First-principles data

Within r2SCAN meta-GGA, the vanadium tin nitride V3SnN [Cmcm] is found to have a N(EF) including spin-orbit coupling of 0.48 per eV per atom.

Within r2SCAN meta-GGA, ordered Sr0.75Ca0.25Zn [P4/mmm] (remark: metallic, and in good metals electrons carry most of the heat) is found to have a K/μ of 1.53, a longitudinal acoustic velocity of 3.64 km/s, a transverse sound velocity of 2.15 km/s, a Debye velocity of 2.39 km/s, a T_Debye of 234 K and a lower limit of lattice thermal conductivity of 0.48 W/mK.